DFT results

* Ba2Cu3LaO6 [P4/mmm, No. 123]: r2SCAN atomic volume 15.2 Å³ per atom